[EAM (force field)] monoclinic intermetallic PdAu₂ in C2/m, uniaxially strained by -3.6% along [010]: volume per atom = 16.2 Å³ per atom
[DFT-r2SCAN] trigonal ScInPo₂ in P3̄m1: formation enthalpy = -0.75 eV per atom